## RuBiSb [P21/c]
r2SCAN shifted to the HSE06 gap + spin-orbit coupling results
refractive index at 589 nm (along a): 4.71
refractive index at 589 nm (along b): 5.20
refractive index at 589 nm (perpendicular to the ab plane): 5.55

## W₂MoTe₂S₄ [#156]
r2SCAN+rVV10 shifted to the HSE06 gap results
refractive index at 589 nm (across c): 4.76
refractive index at 589 nm (along c): 3.36